compound  space group  system  functional  remark  result
4H-carborundum  -  Pt incorporated on the Si sublattice, 4H polytype, charge +1, spin 1/2, on the hexagonal site of Si, about Cs symmetry, nucleus: Si with 4 C at 1.87 to 1.90 Å, 3.14 Å from the atom with the most spin  DD-PBE0 on HSE06 geometries  -  Voronoi atomic spin population ρ 0.016 electrons
m-hafnium(IV) oxide  -  pair made of C incorporated on the O sublattice and Ti incorporated on the Hf sublattice, charge +1, spin 1/2, on the O site with 3 Hf at a mean 2.08 Å, about C1 symmetry, nucleus: Hf with 6 O at 2.03 to 2.24 Å and 1 C at 2.68 Å, 2.68 Å from the atom with the most spin  r2SCAN on HSE06 geometries  this charge is never the stable one  Voronoi atomic spin population ρ 0.014 electrons
m-zirconium(IV) oxide  -  pair made of Ge incorporated on the Zr sublattice and Hf incorporated on the Zr sublattice, charge -1, spin 1/2, about C1 symmetry, nucleus: Hf with 7 O at 2.04 to 2.27 Å, part of the defect, 3.06 Å from the atom with the most spin  DD-PBE0 on HSE06 geometries  this charge is never the stable one  Voronoi atomic spin population ρ 0.001 electrons
wurtzite aluminium nitride  P6₃mc  pair made of Hf incorporated on the Al sublattice and Si incorporated on the Al sublattice, charge +1, spin 1/2, about C1 symmetry, nucleus: Hf with 5 N at 2.02 to 2.76 Å, part of the defect and with the most spin  r2SCAN on HSE06 geometries  sensitive to the k-mesh  Voronoi atomic spin population ρ 0.466 electrons
zincblende gallium monophosphide  -  antisite Ga on the P sublattice, charge -1, spin 1/2, about Cs symmetry, nucleus: P with 4 Ga at 2.35 to 2.37 Å, 3.97 Å from the atom with the most spin  HSE06  -  Voronoi atomic spin population ρ 0.034 electrons; site-projected net spin of s character (PAW sphere) 0.002 electrons; p-orbital spin population in the atom's PAW sphere 0.016 electrons; integrated d spin density inside the atomic PAW sphere 0.002 electrons
diamond cubic elemental silicon  -  pair made of an In substitutional and Co at an interstitial site, charge 0, spin 1, about C3v symmetry, nucleus: Si with 4 Si at 2.34 to 2.37 Å, 4.53 Å from the atom with the most spin, mean of 6 alike  HSE06  -  Voronoi atomic spin population ρ 0.007 electrons; site-projected net spin of s character (PAW sphere) 0.001 electrons; p-orbital spin population in the atom's PAW sphere 0.002 electrons
diamond-cubic Ge  Fd-3m  interstitial Cr, at the measured lattice, charge +1, spin 5/2, about Td symmetry, nucleus: Ge with 4 Ge at 2.45 to 2.51 Å and 1 Cr at 2.86 Å, 2.86 Å from the atom with the most spin, mean of 6 alike  DD-PBE0 on HSE06 geometries  -  Voronoi atomic spin population ρ 0.050 electrons
zincblende gallium monoarsenide  -  pair made of antisite As on the Ga sublattice and antisite Ga on the As sublattice, charge +1, spin 1/2, about Cs symmetry, nucleus: As with 4 Ga at 2.45 to 2.46 Å, 8.0 Å from the atom with the most spin, mean of 2 alike  r2SCAN on HSE06 geometries  probably depends on the cell's size; sensitive to the k-mesh  Voronoi atomic spin population ρ 0.024 electrons
HfSiO4  I41/amd  Al on Si's site next to a vacancy of O, charge 0, spin 1/2, about Cs symmetry, nucleus: Hf with 7 O at 2.05 to 2.24 Å, 3.64 Å from the atom with the most spin  DD-PBE0 on HSE06 geometries  -  Voronoi atomic spin population ρ 0.164 electrons
rutile tin(IV) oxide  P4₂/mnm  pair made of Ga incorporated on the Sn sublattice and Sb incorporated on the Sn sublattice, charge +1, spin 1/2, about Cs symmetry, nucleus: Sn with 6 O at 2.07 Å, 4.66 Å from the atom with the most spin  PBEsol on HSE06 geometries  -  Voronoi atomic spin population ρ -0.001 electrons
wurtzite GaN  P63mc  As on N's site next to F on N's site, charge +1, spin 1/2, about C1 symmetry, nucleus: F with 3 Ga at 1.99 to 2.29 Å, part of the defect, 2.54 Å from the atom with the most spin  HSE06  this charge is never the stable one  Voronoi atomic spin population ρ 0.100 electrons; site-projected net spin of s character (PAW sphere) 0.010 electrons; p-orbital spin population in the atom's PAW sphere 0.041 electrons
beta-Si3N4  P63/m  interstitial Ir, charge 0, spin 1/2, about C1 symmetry, nucleus: Si with 4 N at 1.72 to 1.77 Å, 2.69 Å from the atom with the most spin  PBEsol on HSE06 geometries  -  Voronoi atomic spin population ρ -0.002 electrons
HfZrO4  Pc  La on Zr's site next to Ti on Hf's site, polar orthorhombic phase, Hf and Zr in alternate (001) planes, charge -2, spin 1/2, about C1 symmetry, nucleus: Hf with 7 O at 2.05 to 2.27 Å, 3.56 Å from the atom with the most spin  r2SCAN on HSE06 geometries  -  Voronoi atomic spin population ρ 0.001 electrons
ZB indium monophosphide  -  antisite In on the P sublattice, charge +3, spin 1/2, about Cs symmetry, nucleus: In with 4 P at 2.54 to 2.58 Å, 6.51 Å from the atom with the most spin, mean of 2 alike  DD-PBE0 on HSE06 geometries  this charge is never the stable one  Voronoi atomic spin population ρ 0.005 electrons
zinc-blende SiGe  F-43m  Cd on Si's site, an ordered alloy, charge -1, spin 1/2, about Cs symmetry, nucleus: Cd with 4 Ge at 2.51 to 2.63 Å, part of the defect, 2.63 Å from the atom with the most spin  r2SCAN on HSE06 geometries  sensitive to the k-mesh  Voronoi atomic spin population ρ 0.091 electrons
bixbyite diindium trioxide  Ia-3  Hg incorporated on the In sublattice, charge 0, spin 1/2, on the In site with 6 O at a mean 2.19 Å, about C2 symmetry, nucleus: Hg with 4 O at 2.13 to 2.25 Å, part of the defect, 2.13 Å from the atom with the most spin  HSE06  -  Voronoi atomic spin population ρ 0.209 electrons; site-projected net spin of s character (PAW sphere) -0.036 electrons; p-orbital spin population in the atom's PAW sphere -0.021 electrons; integrated d spin density inside the atomic PAW sphere 0.252 electrons
cubic yttrium sesquioxide  -  Ca incorporated on the Y sublattice, charge 0, spin 1/2, on the Y site with 6 O at a mean 2.28 Å, about C1 symmetry, nucleus: Y with 6 O at 2.22 to 2.31 Å, 2.3 Å from the atom with the most spin  r2SCAN on HSE06 geometries  a lower, rearranged state exists  Voronoi atomic spin population ρ -0.011 electrons
ZrSiO4  I41/amd  F on O's site next to a vacancy of O, charge 0, spin 1/2, about Cs symmetry, nucleus: Si with 2 O at 1.68 Å, with the most spin  r2SCAN on HSE06 geometries  this charge is never the stable one  Voronoi atomic spin population ρ 0.342 electrons
hexagonal La2O3  P-3m1  Hf on La's site next to a vacancy of O, charge 0, spin 1/2, on the O site with 4 La at a mean 2.39 Å, about Cs symmetry, nucleus: La with 6 O at 2.34 to 2.76 Å, 3.86 Å from the atom with the most spin  HSE06  this charge is never the stable one  Voronoi atomic spin population ρ 0.109 electrons; site-projected net spin of s character (PAW sphere) 0.002 electrons; p-orbital spin population in the atom's PAW sphere 0.007 electrons; integrated d spin density inside the atomic PAW sphere 0.037 electrons; atomic f spin population ρf (PAW sphere) 0.004 electrons
quartz (silicon(IV) oxide)  P3₂21  pair made of Ga incorporated on the Si sublattice and Ge incorporated on the Si sublattice, charge 0, spin 1/2, about C1 symmetry, nucleus: Si with 4 O at 1.60 to 1.62 Å, 3.62 Å from the atom with the most spin  HSE06  HSE06, which gave the structure, may spread the hole too far  Voronoi atomic spin population ρ 0.000 electrons